First-principles data

Ta2VFe3 intermetallic (R-3m), +4.5% biaxial strain in (0001), no Poisson relaxation by GGA-PBEsol → net magnetic moment μ 0.43 Bohr magnetons per atom
MnZr3O8 (manganese zirconium oxide) (R-3m), constrained to the MnRh3O8 lattice by r²SCAN+rVV10 → net magnetic moment μ 0.25 Bohr magnetons per atom